Formula	Space group	System	Theory	Result
tetragonal SnMgO2	I4mm, no. 107	-	DFT-LDA	formation energy -1.94 eV atom⁻¹
monoclinic GaAgSSe	C2, no. 5	C2 order	r2SCAN meta-GGA	hole effective mass m_h* harmonically averaged over directions 0.353 m_0
orthorhombic ZnMgSe2	Pmn21, no. 31	-	r2SCAN meta-GGA	effective mass of electrons 0.18 m_0
Pb3Zn2S3Se2	Cm	-	PET-OMat-S (machine-learned potential)	bulk elastic modulus 31 GPa